Computed values

- OH-terminated amorphous Al2O3 (7.2 OH nm⁻²), reaction [C4H12NSi]* + Mo(CO)6 → [C4H12NSi]Mo(CO)5* + CO at a full inhibitor layer of bis(dimethylamino)dimethylsilane (bound by SiMe2(NMe2)2 + H* → SiC4H12N* + C2H7N; 1.8 per nm²), 1.11 nm² cell, gas at 10 Pa: transition-state theory on r2SCAN+rVV10 (remark: not checked against measurements; an unconfirmed saddle; one patch of a glass that a learned potential made; the slab has a lower form; with estimated vibrations) log10(ν / s⁻¹) of the reaction out of the adsorbed state at 250 °C 11.6, common logarithm of the forward reaction rate coefficient (per second, from the adsorbed state) at 250 °C -6.4
- Ru(0001) (clean surface), reaction Hf(NMe2)4 → Hf(NMe2)3* + NMe2* (Hf(NMe2)4 = tetrakis(dimethylamido)hafnium) at a full inhibitor layer of 1-hexyne (bound by BuCCH → C6H9* + ½ H2; 6.3 per nm²), 1.57 nm² cell, gas at 10 Pa: transition-state theory on r2SCAN+rVV10 (remark: not checked against measurements; a structure isn't fully relaxed; a surface atom is drawn up, over an unknown barrier; from a constrained structure, not a true saddle; with estimated vibrations) log10(ν / s⁻¹) of the reaction out of the adsorbed state at 250 °C 8.6, common logarithm of the forward reaction rate coefficient (per second, from the adsorbed state) at 250 °C -71.4
- hydroxylated SiO2(101) in the α-cristobalite phase with 4.9 single (Q³) silanol sites per nm², reaction BuSH → SBu* + H* (by S-H scission, opening one of the surface's Si-O bonds; BuSH = butanethiol), 1.63 nm² cell, gas at 10 Pa: transition-state theory on r2SCAN+rVV10 (remark: this method missed its lab check on sticking probabilities; with estimated vibrations) log10(ν / s⁻¹) of the reaction out of the adsorbed state at 250 °C 11.7, common logarithm of the forward reaction rate coefficient (per second, from the adsorbed state) at 250 °C -5.6
- OH/NH-covered β-Si3N4(0001), with 6.0 OH nm⁻² and 6.0 NH nm⁻², reaction O-[C3H9Si]* + Hf(NMe2)4 → O-Hf(NMe2)3* + [C3H9Si]NMe2 (Hf(NMe2)4 = tetrakis(dimethylamido)hafnium) at a full inhibitor layer of (dimethylamino)trimethylsilane (bound by SiMe3(NMe2) + H* → SiC3H9* + C2H7N; 2.0 per nm²), 1.50 nm² cell, gas at 10 Pa: transition-state theory on r2SCAN+rVV10 (remark: not checked against measurements; from a constrained structure, not a true saddle; the slab has a lower form; with estimated vibrations) log10(ν / s⁻¹) of the reaction out of the adsorbed state at 250 °C 12.4, common logarithm of the forward reaction rate coefficient (per second, from the adsorbed state) at 250 °C -9.7
- W(110) (clean surface), reaction [S]* + Mo(NtBu)2(NMe2)2 → NMe2* + [S]Mo(NtBu)2(NMe2)* (Mo(NtBu)2(NMe2)2 = bis(tert-butylimido)bis(dimethylamido)molybdenum) at a full inhibitor layer of butanethiol (bound by BuSH → C4H9* + S* + ½ H2; 2.7 per nm²), 1.48 nm² cell, gas at 10 Pa: transition-state theory on r2SCAN+rVV10 (remark: not checked against measurements; an unconfirmed saddle; with estimated vibrations) log10(ν / s⁻¹) of the reaction out of the adsorbed state at 250 °C 9.3, common logarithm of the forward reaction rate coefficient (per second, from the adsorbed state) at 250 °C -7.7